According to r2SCAN meta-GGA, interstitial Ta in CaF2 (Fm-3m) (remark: the spin is unsure; a lower state may be missing) has a unpaired electrons (charge -1) of 2.

At the r2SCAN meta-GGA level, interstitial P in Al7BN8 (Cm) (an ordered alloy) (remark: the spin is unsure; a lower state may be missing) shows a unpaired electrons (charge +3) of 0.0, a unpaired electrons (charge +1) of 0.0, a unpaired electrons (charge 0) of 1, a unpaired electrons (charge -1) of 0.0, a unpaired electrons (charge -3) of 0.0 and a local moment on the P atom (charge 0, in its PAW sphere) of 0.29 μB.

At the r2SCAN meta-GGA level, an As interstitial (As_i) in c-elemental silicon (remark: the spin is unsure; a lower state may be missing) shows a unpaired electrons (charge +1) of 0.0, a unpaired electrons (charge 0) of 1, a unpaired electrons (charge -1) of 0.0 and a local moment on the As atom (charge 0, in its PAW sphere) of 0.16 μB.

At the r2SCAN+rVV10 level, Co on B's site in h-BN (P63/mmc) shows a unpaired electrons (charge +1) of 1, a unpaired electrons (charge -1) of 3, a unpaired electrons (charge -2) of 2, a local moment on the Co atom (charge +1, in its PAW sphere) of 0.84 μB, a local moment on the Co atom (charge -1, in its PAW sphere) of 2.34 μB and a local moment on the Co atom (charge -2, in its PAW sphere) of 1.71 μB.